Simulation summary

| Compound | Space group | Case | Theory | Remark | Result |
|---|---|---|---|---|---|
| orthorhombic TiSi2 | Cmcm | vacancy-mediated Pd diffusion, on Ti's site, paired with a vacancy of Ti, axes a < c < b | optB86b-vdW on r2SCAN geometries | not checked against measurements; activation energies built on it missed their lab check | migration barrier (along [001]) 3.95 eV; upper bound on the migration barrier (within the (010) plane) 4.62 eV; upper bound on the migration barrier (in all three dimensions) 5.93 eV; top of the highest hop in which the guest moves (above the lowest guest-vacancy pair) 3.95 eV |
| hexagonal VN | P-6m2 | vacancy-mediated Y diffusion, on V's site, paired with a vacancy of V | r2SCAN | not checked against measurements; a structure wasn't relaxed in its final electronic state; activation energies built on it missed their lab check | migration barrier (within the (001) plane) 2.81 eV; upper bound on the migration barrier (in all three dimensions) 3.30 eV; top of the highest hop in which the guest moves (above the lowest guest-vacancy pair) 1.02 eV |
| diffusion of the pair of substitutional W and a vacancy on Rh sites along the Σ3 (112)[1-10] symmetric tilt grain boundary in CsCl-type RhAl | - | - | RPBE | not checked against measurements; a path might leave an antisite behind | migration barrier (along [11-1]) 3.57 eV; migration barrier in the easiest direction minus the bulk's -0.21 eV; migration barrier in the easiest direction minus the bulk's, plus the segregation energy -0.87 eV |
| B1 MgO | - | interstitial S diffusion, path: the lowest for long-range travel, charge 0 | HSE06 | not checked against measurements | migration barrier 1.11 eV |
| tetragonal Ti2CN | I4_1/amd | Au–vacancy pair moving on the Ti sublattice, an ordered alloy | optB86b-vdW on r2SCAN geometries | not checked against measurements; activation energies built on it missed their lab check | migration barrier (along [010]) 3.15 eV; upper bound on the migration barrier (in all three dimensions) 3.40 eV; top of the highest hop in which the guest moves (above the lowest guest-vacancy pair) 1.77 eV |
| hexagonal Os | P6_3/mmc | vacancy-mediated Y diffusion, on Os's site, paired with a vacancy of Os | optB86b-vdW on r2SCAN geometries | not checked against measurements | migration barrier (within the (001) plane) 2.97 eV; upper bound on the migration barrier (in all three dimensions) 3.13 eV; top of the highest hop in which the guest moves (above the lowest guest-vacancy pair) 0.84 eV; solute-vacancy binding energy (positive if they attract) 0.90 eV |
| migration of the complex of substitutional Pt and a vacancy on Ni sites along the Σ3 (111) symmetric tilt grain boundary about [1-10] in CsCl-structured NiAl | - | - | RPBE | not checked against measurements; a lower path may exist | migration barrier (along [1-10]) 2.31 eV; migration barrier (along [11-2]) 2.31 eV; migration barrier in the easiest direction minus the bulk's -0.29 eV; migration barrier in the easiest direction minus the bulk's, plus the segregation energy -0.69 eV |
| diffusion of the interstitial N along the coincidence interface of C54 TiSi2(001) with bcc Ta(110) | - | matched at 6:15 surface cells, rotated by 10.7°, Ta strained by 1.6% and 0.2%, with a the shortest axis and c the longest | r2SCAN | this method missed its lab check; an idealized interface; the defect probably lies lower away from the interface | migration barrier (along [110]) 1.86 eV; migration barrier (in the plane, perpendicular to [110]) 1.86 eV; migration barrier in the easiest direction minus the bulk's 0.93 eV; migration barrier in the easiest direction minus the bulk's, plus the segregation energy -2.39 eV |
| tetragonal MoSi2 | I4/mmm | molybdenum-on-silicon-site plus silicon monovacancy pair | r2SCAN | this method missed its lab check on diffusion in compounds; uses lower magnetic states in which it wasn't relaxed | migration barrier (in the basal plane) 1.27 eV |
| ZrN | Fm-3m | Fe migration by the vacancy mechanism, on Zr's site, paired with a vacancy of Zr | RPBE on r2SCAN geometries | not checked against measurements; activation energies built on it missed their lab check | migration barrier (in all three dimensions) 2.67 eV; top of the highest hop in which the guest moves (above the lowest guest-vacancy pair) 2.67 eV |
| TaC | Fm-3m | In migration by the vacancy mechanism, on C's site, paired with a vacancy of C | r2SCAN | not checked against measurements; activation energies built on it missed their lab check | migration barrier (in all three dimensions) 3.11 eV; top of the highest hop in which the guest moves (above the lowest guest-vacancy pair) 2.83 eV |
| hexagonal ZrB2 | P6/mmm | interstitial Re diffusion | optB86b-vdW on r2SCAN geometries | not checked against measurements | migration barrier (within the (001) plane) 2.77 eV; migration barrier (in all three dimensions) 2.97 eV; energy of the true interstitial above the lowest form, where it takes a host atom's site 1.43 eV; migration barrier as a true interstitial, never resting on a host atom's site 1.39 eV |
| cubic Mo | Im-3m | vacancy-mediated Ca diffusion, on Mo's site, paired with a vacancy of Mo | r2SCAN | not checked against measurements | migration barrier (in all three dimensions) 1.64 eV; top of the highest hop in which the guest moves (above the lowest guest-vacancy pair) 0.26 eV; solute-vacancy binding energy (positive if they attract) 0.62 eV |
| orthorhombic NiSi | Pnma | interstitial Sb diffusion, axes b < a < c | RPBE on r2SCAN geometries | not checked against measurements | migration barrier (along [010]) 1.69 eV; migration barrier (in all three dimensions) 2.13 eV; solution energy at the highest saddle (against bulk Sb) 6.14 eV |
| diffusion of the pair of substitutional Mn and a vacancy on Ru sites along the Σ5 (310)[001] symmetric tilt grain boundary in CsCl-type RuAl | - | - | RPBE | not checked against measurements | migration barrier (along [001]) 1.22 eV |
| cubic TiC | Fm-3m | vacancy-mediated Bi diffusion, on C's site, paired with a vacancy of C | RPBE on r2SCAN geometries | not checked against measurements; activation energies built on it missed their lab check | migration barrier (in all three dimensions) 2.88 eV; top of the highest hop in which the guest moves (above the lowest guest-vacancy pair) 1.58 eV |